- reaction Mo(Cp)* → Mo* + (Cp)* on Mo(321): harmonic transition-state theory on rev-vdW-DF2 (remark: this method missed its lab check on barriers) log10 of the forward rate constant in s⁻¹ (200 °C) 8.7, log10 of the forward rate constant in s⁻¹ (300 °C) 9.4, log10 of the forward rate constant in s⁻¹ (400 °C) 10.0, log10 of the backward rate constant in s⁻¹ (300 °C, per site at unit coverages) 8.2
- atomic Si on a single HfS2 sheet (1T polytype, isolated adatom): transition-state theory on r2SCAN+rVV10 (remark: this method missed its lab check on barriers; may depend on the cell and k-mesh) rate per path of hopping in the easiest direction (25 °C) 14000 s⁻¹, rate per path of hopping in the easiest direction (100 °C) 750000 s⁻¹, rate per path of hopping in the easiest direction (250 °C) 7.2e+07 s⁻¹, rate per path of hopping in the easiest direction (400 °C) 9.1e+08 s⁻¹
- LaRh3Si2 (lanthanum rhodium silicide) (space group P6/mmm), crystal structure from r2SCAN: r2SCAN + Boltzmann transport with a constant relaxation time (remark: this method missed its lab check on Hall coefficients for a constant mean free path; so anisotropic that a polycrystal's value can lie far from the mean) ordinary weak-field Hall coefficient at 295 K (negative if electron-like) (field along a) 0.492 ×10⁻¹⁰ m³/C, ordinary weak-field Hall coefficient at 295 K (negative if electron-like) (field along c) -8.38 ×10⁻¹⁰ m³/C, ordinary weak-field Hall coefficient at 295 K (negative if electron-like) (averaged over directions) -2.47 ×10⁻¹⁰ m³/C
- Al/Al(111), single adatom at an A-type step with alternating Al and Ge edge atoms: r2SCAN+rVV10 (remark: this method missed its lab check on metal adatoms; the adatom is metastable, as it's lower once it enters or rearranges the surface; the added element's arrangement is assumed) adsorption energy at the step's foot, from the free atom (negative if bound) -3.438 eV
- RuO4 adsorbate on non-crystalline SiO2 with an areal density of 4.1 Si-CH3 groups per nm², non-dissociative adsorption, θ = 0.69 nm⁻²: ωB97M-V//r2SCAN+rVV10 (remark: not checked against measurements; one small patch, and a learned potential made the glass; at best metastable, as a reacted form is lower in r2SCAN+rVV10) adsorption energy (negative if bound) -0.54 eV
- a shorted capacitor of polar (Pca21) Hf0.5Zr0.5O2 (001) between Ti-ended TiN(111) electrodes, 8 cation planes thick, ordered alloy, at +2% biaxial strain, rock-salt TiN strained to fit the film, abrupt single-domain model, polarization counted from cubic fluorite: TASK on r2SCAN+rVV10 geometries (remark: not checked against measurements; a band edge is near the Fermi level in r2SCAN+rVV10, so carriers may spill into the film) out-of-plane electric field in the film (negative if it opposes the polarization) -4.5 MV/cm
- c-indium(III) oxide, Cl replacing O (Cl_O), defects of charge +1 at 1×10²⁰ cm⁻³, 300 K, single-mode relaxation time approximation, no scattering by free electrons or holes: HSE06 (partly with r2SCAN force constants) + T-matrix and Boltzmann transport (remark: the same calculation in r2SCAN missed its lab check on dopants that give free carriers; the defect's scattering is probably a little low) phonon frequency (below which 50% of the heat is carried) 1.4 THz, phonon mean free path (below which 50% of the heat is carried) 120 nm
- wurtzite aluminum nitride, Co replacing Al (Co_Al), charge state 0, 4 unpaired spins, defect concentration 1e20 cm⁻³: HSE06 (partly with r2SCAN force constants) + T-matrix and Boltzmann transport (remark: the same calculation in r2SCAN missed its lab check; leaves out scattering by the defect's spin or reorientation) lattice thermal conductivity at 300 K (perpendicular to c) 175 W/(m K), lattice thermal conductivity at 300 K (along c) 173 W/(m K)
- amorphous In-Ga-Zn oxide (In:Ga:Zn = 3:1:2), O atom (bonded to 1 In and 2 Zn at 1.91 to 2.07 Å), defect-free, quenched sample 5: HSE06 on r2SCAN geometries (remark: such values missed their lab check; a learned potential made the glass) quadrupole coupling C_Q of ¹⁷O 4.50 MHz
- neutral S atom interacting with a neutral Lu atom in vacuum, lowest electronic state obtained, classical binary collision, repulsive part of the potential only, energy in the centre-of-mass frame: scalar-relativistic PBE0 (remark: not checked against measurements) momentum-transfer cross section (at 100 eV) 4.00 Å², momentum-transfer cross section (at 300 eV) 2.47 Å², momentum-transfer cross section (at 1000 eV) 1.29 Å², momentum-transfer cross section (at 3000 eV) 0.667 Å²
- Ca-doped m-Hf0.5Zr0.5O2 (P21/c), 3.12 cat% Ca, with 1.56% compensating O vacancies, polar-phase (001) in-plane lattice, ε∥ = -2%, this phase in its lowest-energy epitaxial orientation, single quasirandom Zr16Hf15CaO63 supercell: r2SCAN+rVV10 (remark: not checked against measurements) energy relative to the polar Pca21 film -20.6 meV per formula unit
- zinc blende indium phosphide (space group F-43m), O-vacancy pair (O_P–V_In), lowest formation energy configuration for each q: HSE06 relaxation volume (charge -1, Fermi level at the valence band top) -27.3 Å³, relaxation volume (charge -1, Fermi level at the conduction band bottom) -41.5 Å³, slope of the formation energy with tensile biaxial strain in the (001) plane (charge -1, Fermi level at the valence band top, minimum over orientations) 91 meV/%, slope of the formation energy with tensile biaxial strain in the (001) plane (charge -1, Fermi level at the valence band top, maximum over orientations) 119 meV/%, slope of the formation energy with tensile strain under uniaxial stress along [110] (charge -1, Fermi level at the valence band top, minimum over orientations) 22 meV/%, slope of the formation energy with tensile strain under uniaxial stress along [110] (charge -1, Fermi level at the valence band top, maximum over orientations) 96 meV/%
- gallium zinc oxide (amorphous, 1 Ga per 2 Zn), Zn atom (neighbours O at 2.00, 2.03 and 2.03 Å; H at 1.60 Å; nearest metal Zn at 2.79 Å; 1.6 Å from the defect) at interstitial H (charge -1; as H on metal; nearest metals Zn at 1.6 Å, Zn at 1.8 Å, Zn at 2.8 Å, Zn at 3.2 Å and Ga at 3.3 Å): HSE06 on r2SCAN geometries (remark: such values missed their lab check; a learned potential made the glass; usually not the lowest form at this charge; includes a lasting rearrangement of the glass) quadrupole coupling C_Q of ⁶⁷Zn 26.5 MHz, field-gradient asymmetry η 0.72
- the gas-phase reaction Mg(iPr)2 → MgH(iPr) + propene: transition-state theory on ωB97M(2)//PBE0-D3(BJ) (remark: not checked against measurements) log10 of the high-pressure rate constant in s⁻¹ (200 °C) -2.4, log10 of the high-pressure rate constant in s⁻¹ (300 °C) 0.3, log10 of the high-pressure rate constant in s⁻¹ (400 °C) 2.3
- vitreous ZrO2, one Kr atom, at one cell's limiting aperture, a ring window of 5 Zr and 5 O atoms, centered 1.12 Å from the closest atom of the undeformed glass, nearest contact Kr–O 2.48 Å: transition-state theory on r2SCAN+rVV10 (remark: not checked against measurements; a learned potential made the glass; bonds of the glass change; one of the path's saddles is unconfirmed, so the barrier may be too low; a lower path may be missing; uncertain by an order of magnitude or more; a real film may be far more permeable) log10 of the permeability in mol/(m s Pa) (that cell's, dilute gas, 25 °C) -115.0, log10 of the permeability in mol/(m s Pa) (that cell's, dilute gas, 200 °C) -77.9, log10 of the permeability in mol/(m s Pa) (that cell's, dilute gas, 400 °C) -59.1
- disilicon dinitride oxide (space group Cmc2_1), B-vacancy pair (B_Si–V_N), charge -1, spin 1/2, about C1 symmetry, nucleus: O with 1 B at 1.42 Å and 1 Si at 1.62 Å, 1.42 Å from the atom with the most spin: PBEsol on HSE06 geometries (remark: this charge is never the stable one) isotropic ¹⁷O hyperfine coupling a -53.8 MHz, axial ¹⁷O hyperfine coupling b (A∥ = a + 2b) -4.17 MHz, quadrupole coupling eQVzz/h of ¹⁷O -6.13 MHz, net spin on the atom (in its Voronoi cell) 0.037 electrons
- fragmentation pathway [CoF4]⁺ → CoF3 + [F]⁺ (gas phase): ωB97M-V//ωB97X-D3(BJ) (remark: not checked against measurements; the double hybrid and the other functionals disagree; a ground state's spin is unsure) dissociation energy at 0 K 4.78 eV
- 2×1-reconstructed Si(001), otherwise H-terminated, reaction Ga(CH3)3(g) → Ga(CH3)2* + CH3* (dissociative adsorption) at the two atoms of one dimer (bare Si and bare Si), 2.36 nm² supercell: RPBE//r2SCAN+rVV10 (remark: not checked against measurements) reaction energy (from the separated reactants to the product) -2.05 eV
- reaction Ir(acac)2* → Ir(acac)* + acac* on Si-terminated IrSi(011) (axes b < a < c), acac: acetylacetonate: harmonic transition-state theory on rev-vdW-DF2 (remark: this method missed its lab check on barriers) log10 of the forward rate constant in s⁻¹ (200 °C) 7.5, log10 of the forward rate constant in s⁻¹ (300 °C) 8.5, log10 of the forward rate constant in s⁻¹ (400 °C) 9.1, log10 of the backward rate constant in s⁻¹ (300 °C, per site at unit coverages) 6.2
- Zn-Sn co-doped wurtzite AlN with 12.5% Zn and 12.5% Sn on the cation sites, zero stress, one Al36Zn6Sn6N48 special quasirandom structure (SQS): GGA-PBEsol (remark: not checked against measurements) lattice constant a 3.177 Å, lattice constant c 5.106 Å
- bare W(110), reaction Mo(PhEt)2 → C16H19Mo* + H* (by C-H scission; Mo(PhEt)2 = bis(ethylbenzene)molybdenum) at a full inhibitor layer of 3-hexyne (bound by hexyne → C6H9* + ½ H2; 3.4 per nm²), less one molecule per cell,, 1.48 nm² cell: optB88-vdW//r2SCAN+rVV10 (remark: not checked against measurements) activation barrier (from the adsorbed state) 1.07 eV
- amorphous In-Ga-Zn oxide (In:Ga:Zn = 1:4:1), Ga atom (neighbours O at 1.90, 1.90, 1.94, 1.95 and 1.95 Å; nearest metal Ga at 2.89 Å; 4.53 Å from the defect) at an O vacancy (charge +1; the missing O was bonded to 1 In, 2 Ga and 1 Zn; nearest metals Ga at 1.7 Å, Zn at 2.0 Å, Ga at 2.3 Å, In at 2.4 Å and Ga at 3.5 Å): r²SCAN (remark: a learned potential made the glass; this form is never the stable one in HSE06) net s spin on the atom (in its PAW sphere) 0.003 electrons, net p spin on the atom (in its PAW sphere) 0.003 electrons, net d spin on the atom (in its PAW sphere) 0.001 electrons
- scandium trialuminide (space group Pm-3m), vacancy-mediated migration of Fe, substituting for Al, as a complex with a vacant Al site: r²SCAN (remark: this method missed its lab check) activation energy of diffusion at a fixed vacancy concentration 1.51 eV
- single Pt atom on freestanding 1H-MoS2 monolayer with an S divacancy formed by removing the top and bottom S atoms of one column: rev-vdW-DF2 on r2SCAN+rVV10 geometries (remark: the same calculation in r2SCAN+rVV10 missed its lab check) binding energy (at its deepest site, against the free atom, positive if bound) 5.42 eV, energy relative to the free atom (at the transition state for passing through) -2.68 eV, energy relative to an adatom on the pristine sheet (at its deepest site) -2.34 eV, energy relative to an adatom on the pristine sheet (at the transition state for passing through) 0.40 eV
- a-Al2O3 with a surface OH coverage of 7.2 per nm², tetrakis(dimethylamido)hafnium adsorbed on a full inhibitor layer of bis(dimethylamino)dimethylsilane (bound by SiMe2(NMe2)2 + H* → SiC4H12N* + C2H7N; 1.8 per nm²), 1.11 nm² periodic slab, gas held at 10 Pa: transition-state theory on rev-vdW-DF2//r2SCAN+rVV10 (remark: not checked against measurements; one patch of a glass that a learned potential made; the slab has a lower form; with estimated vibrations) log10 of the equilibrium fractional coverage by the intact molecule, ignoring reactions (250 °C) -10.8
- intermetallic ScCu2 (space group I4/mmm): GGA-PBEsol lattice constant a 3.251 Å, lattice constant c 8.2456 Å
- fragmentation of surface-bound MoO2(NH3)Br into surface-bound MoO2Br and NH3 on the (001) face of beta-Mo2N terminated by molybdenum and nitrogen: harmonic transition-state theory on rev-vdW-DF2 (remark: this method missed its lab check on barriers; the program warned about an electronic state) log10 of the backward rate constant in s⁻¹ (300 °C, per site at unit coverages) 5.6
- neutral Be atom interacting with a neutral Cs atom in vacuum, pair energy minus the sum of the isolated-atom energies, lowest state found: scalar-relativistic ωB97M-V (remark: not checked against measurements) interaction energy (2.6 Å apart) 0.758 eV, interaction energy (2.8 Å apart) 0.459 eV, interaction energy (3 Å apart) 0.287 eV, interaction energy (3.25 Å apart) 0.058 eV
- TiBr4* dissociation to TiBr3* + Br* on the TiN(100) surface exposing both N and Ti: rev-vdW-DF2 (remark: this method missed its lab check) activation barrier from the adsorbed reactant 0.98 eV, energy of the transition state relative to the gas-phase reactant -2.80 eV
- H-passivated Ge(100)-(2×1), each dimer atom bonded to one H, reaction Ge-H* + AlMe3 → Ge-AlMe2* + CH4 (ligand exchange on a hydrogen-ended surface), 1.28 nm² supercell: RPBE//r2SCAN+rVV10 (remark: not checked against measurements) adsorption energy before reaction (negative if bound) 0.29 eV, reaction energy (from the separated reactants to the separated products) -0.67 eV, reaction energy (from the separated reactants to the adsorbed products, before desorption) -0.46 eV, desorption energy of the gaseous product -0.22 eV
- amorphous silicon nitride with 20 at.% incorporated H (SiN:H, simulated as Si44N62H26), reaction Si-N + NH3 → Si-NH2 + H-N of one molecule with one Si-N bond, in the product state for one representative 1.72 Å Si–N bond, attacked Si initially coordinated by 4 N, leaving N by 3 Si at 123° and 147° to that bond: r2SCAN+rVV10 (remark: the glass is a bond-switching model; other bonds change too; the attacked bond doesn't fully break) Bader charge of the attacked Si 3.11 e, Bader charge of the leaving N -2.00 e, Bader charge of the molecule's N -1.61 e, Bader charge of the transferred H 0.44 e
- gas-phase reaction Cu(hfac)2(SMe2) → Cu(hfac)2 + Me2S, hfac: hexafluoroacetylacetonato: PBE0-D3(BJ) Cu-S distance to the leaving ligand in the reactant 2.649 Å, total Wiberg-Mayer bond order to the leaving ligand 0.13, relaxed force constant of the bond that breaks 25 N/m, Bader charge on the leaving ligand in the reactant 0.10 e, electronic dissociation energy to unrelaxed fragments 70 kJ/mol